Simulation summary

Formula; Case; Functional; Remark; Oxygen K-edge XAS onset (0.25 Mb cross-section threshold) [eV]; O K-edge absorption centroid position in the 528–548 eV window [eV]; Position of the 1st of 3 absorption peaks at the O K edge [eV]; O K-edge absorption peak energy (2nd of 3 peaks) [eV]; Energy position of peak 3 of 3 in the O K-edge absorption spectrum [eV]
InGaZnO4 (amorphous, low density, 5.24 g/cm³); "O atom (neighbours Ga at 1.87 Å (which has 4 O), In at 2.06 Å (4 O), Zn at 2.14 Å (4 O); 2.46 Å from the defect) at an O vacancy (charge +2; the missing O was bonded to 2 Ga and 1 Zn; nearest metals Zn at 1.7 Å, Ga at 2.6 Å, Ga at 2.8 Å, Ga at 3.6 Å and Ga at 3.7 Å), broadened by 1 eV, energy scale aligned to the experimental peak of ZnO"; LAK with a full core hole on r2SCAN geometries; "such values missed their lab check; a learned potential made the glass; includes a lasting rearrangement of the glass"; 530.53; 538.09; 530.9; 533.3; 542.9